With r2SCAN+U, we obtain for the BaV(BO3)2 (10-14) surface (R-3) (on: anion) an adsorption energy of atomic hydrogen on a surface anion of -0.70 eV.

With r2SCAN+U, we obtain for the (110) surface of K3MoO5 (C2/c) (on: anion) an adsorption energy of atomic hydrogen on a surface anion of -2.83 eV.

Calculations on the Ga4Nb3O14 (010) surface (P-1) (on: anion) with r²SCAN yield an adsorption energy of atomic hydrogen on a surface anion of -3.09 eV.

With r2SCAN+U, we obtain for the (010) surface of TaVO5 (Pnma) (on: anion) an adsorption energy of atomic hydrogen on a surface anion of -1.21 eV.

With r2SCAN+U, we obtain for the (100) surface of La2NiO4 (P42/ncm) an adsorption energy of atomic hydrogen on a surface anion of -0.05 eV.

Calculations on the CrTiTaO6 (100) surface (Cmm2) (on: anion) with r2SCAN+U yield an adsorption energy of atomic hydrogen on a surface anion of -0.81 eV.

Calculations on the (010) surface of CuSc4Nb5O20 (P2/c) (on: anion) with r²SCAN yield an adsorption energy of atomic hydrogen on a surface anion of -2.38 eV.

Calculations on the Gd4NiHf2O12 (02-1) surface (P-1) (on: anion) with r²SCAN yield an adsorption energy of atomic hydrogen on a surface anion of -2.46 eV.

With r2SCAN+U, we obtain for the (001) surface of CoVO4 (C2/m) (on: anion) an adsorption energy of atomic hydrogen on a surface anion of -1.79 eV.

Calculations on the Ba3MoO6 (001) surface (P21/c) (on: anion) with r²SCAN yield an adsorption energy of atomic hydrogen on a surface anion of -0.22 eV.

Calculations on the (010) surface of La2CoVO6 (P21/c) (on: anion) with r²SCAN yield an adsorption energy of atomic hydrogen on a surface anion of -0.54 eV.

Calculations on the (001) face of Ba3Cr2O8 (barium chromate(V)) (C2) (on: anion) with r2SCAN+U yield an adsorption energy of atomic hydrogen on a surface anion of -0.25 eV.

With r2SCAN+U, we obtain for the (010) surface of La2NiGaO6 (P21/c) (on: anion) an adsorption energy of atomic hydrogen on a surface anion of -2.17 eV.

With r²SCAN, we obtain for the (100) surface of double perovskite Ba2YBiO6 (Fm-3m) (on: anion) an adsorption energy of atomic hydrogen on a surface anion of -1.48 eV.

Calculations on the β-RbNdMo2O8 (010) surface with r²SCAN yield an adsorption energy of atomic hydrogen on a surface anion of 0.51 eV.

With r2SCAN+U, we obtain for the Ba3ScTi2O9 (010) surface (Cmcm) (on: anion) an adsorption energy of atomic hydrogen on a surface anion of -1.67 eV.